We ran PBEsol+SOC on V4CN3 in Pmm2, no. 25 and found that its theoretical bandgap energy is 0.00 eV.